Within PBEsol, Y3Sb2S (No. 164) is found to have a DOS near EF (about ±0.2 eV) of 0.287 states/eV per atom, a polycrystalline shear modulus in the Voigt-Reuss-Hill approximation of 43.88 GPa, an E_Hill of 110.0 GPa, an elastic stiffness constant C11 of 125.1 GPa, an elastic stiffness constant C12 of 38.10 GPa and an elastic stiffness constant C13 of 56.85 GPa.
SmNaSe2 (No. 166) was studied in PBEsol, where its DOS near EF (about ±0.2 eV) equals 2.310 states/eV per atom, its average band velocity magnitude at EF equals 0.538 10⁵ m/s, its spin polarization near the Fermi level equals 99.97 % and its max. atomic spin moment ms equals 5.305 Bohr magnetons.